Computed values

When aluminum antimonide (AlSb) (#166) (under 4 GPa) is calculated with DFT-r2SCAN (remark: doubtful: the k-mesh, or the interpolation on it, may be too coarse), the cell parameter a is 3.187 Å, the length of lattice vector c is 14.50 Å, the nearest-neighbor distance averaged over all atoms is 3.038 Å, the minimum first-shell distance around Sb is 3.038 Å and the maximum first-shell Sb–neighbour separation r_max is 3.187 Å. We ran DFT-PBEsol on In₂Al₂AsSb₃ (#25) and found that its volume is 30.1 Å³/atom. We ran PBE+D3 on perovskite KZnF₃ (#221) and found that its calculated smallest valence-to-conduction band gap at the same k-point is 5.219 eV. When zinc-blende NbN is calculated with WC, the mean density of states in a window of roughly ±0.2 eV centred on EF is 0.658 states/eV per atom and the average band velocity magnitude at EF is 3.883 10⁵ m/s.